crystal & symmetry & system & method & remark & result & measured \\
\hline
RbCrOF3 & Pbam & - & r2SCAN meta-GGA & - & largest local spin magnetic moment μ_spin 2.090 μ_B & - \\
Fe2CoNi & P4mm & +3% uniaxial strain along [110] & DFT (PBEsol) & - & average transverse strain -0.737 % & - \\
Mo & Im-3m & at 5 GPa & LDA (VWN) & - & DOS near EF (about ±0.2 eV) 0.633 states/eV per atom; avg. Fermi velocity vF 7.973 10⁵ m/s & - \\
AlB2-type TiB2 & P6/mmm & +3.38% shear deformation between [0001] and [1-100] & DFT (PBE) & - & DOS near EF (about ±0.2 eV) 0.130 states/eV per atom; strain energy 7.862 meV per atom; τ_shear 8.726 GPa & - \\
ordered HfS1.75Se0.25 & R3m & - & PET-MAD-S 1.6 (machine-learned potential) & - & K0 47 GPa & - \\
AuSbAsBr & P3m1 & at 2 GPa & DFT (PBE) & - & mean atomic volume 24.1 Å³/atom & - \\
CdPbSe2 & P-4m2 & - & DFT (PBEsol) & - & calculated density 5.952 g cm⁻³; nearest-neighbor distance averaged over all atoms 2.727 Å; lattice parameter a 4.491 Å; unit cell dimension c 6.605 Å; mean distance d_avg of the 4 nearest atoms from the Pb site 2.925 Å & - \\
Ti2Ni2GaP & R3m & - & HSEsol & - & theoretical Eg (direct) 0.800 eV & - \\
Zn3SeTe2 & I-4m2 & uniaxial ε_[001] = +2.4%, ε⊥ = 0 & DFT (PBEsol) & - & min. optical phonon freq. at Γ (imag. as negative) 52.02 1/cm & - \\
alpha-Al2O3 & R-3c & - & DFT (PBE) & - & theoretical Eg (direct) 5.850 eV & band gap = 8.8 eV (α (sapphire)) \\
NiZn2O3 & Cm & - & DFT (PBE) & not the ground state & total magnetic moment per atom 0.00 μB per atom & - \\
GaAuSb & P4/nmm & - & DFT (PBEsol) & - & mean atomic volume 23.2 Å³/atom & - \\
Nb2Mo3Co3 & Amm2 & - & PET-OMat-S (machine-learned potential) & - & mean atomic volume 14.6 Å³/atom & - \\
LiMn2S4 & Fd-3m & uniaxial ε_[110] = -2.25%, ε⊥ = 0 & DFT (PBE) & - & largest local spin magnetic moment μ_spin 2.436 μ_B; strain energy 2.684 meV per atom; applied uniaxial stress (σ > 0 for tension) -2.436 GPa & - \\
SnGe & P3m1 & +2% biaxial strain in the (0001) plane, other dimensions held & r2SCAN meta-GGA & - & nearest-neighbor distance averaged over all atoms 2.632 Å; distance from germanium to the closest atom in its first coordination shell 2.508 Å; longest Ge bond length in the first coordination shell 2.689 Å & - \\
Bi2Te3 & R-3m & ε_biax = +1.5% in the (0001) plane, all other strains zero & HSE06@PBE & - & theoretical Eg (direct) 0.492 eV & unstrained Bi2Te3 (R-3m): smallest direct gap = 0.18 eV \\